Computed values

r2SCAN+rVV10 predicts that a single W adatom at a densely packed step edge of Ir(100) (remark: this method missed its lab check on barriers; the adatom is metastable, as it's lower once it enters or rearranges the surface) has an upper-terrace diffusion barrier (hopping) of 1.741 eV, a hopping activation energy along the base of the step of 1.285 eV, a downhill hopping barrier across the step, from the upper edge of 2.099 eV, an Ehrlich-Schwoebel (ES) barrier, hopping mechanism, as descent saddle minus terrace saddle of 0.670 eV, an exchange barrier for interlayer transport down the step, measured from the upper-edge site of 1.113 eV and an Ehrlich–Schwöbel barrier via atomic exchange (saddle-point energy at the step minus that on the terrace) of -0.316 eV.